Within optPBE-vdW, tetragonal Sr4IrPt3Si4 [I-42m, no. 121] (remark: doubtful: it includes the strain energy of another functional's geometry) is found to have an energy of mixing from SrIrSi and SrPtSi in the P4/nmm structure of 0.843 meV/atom.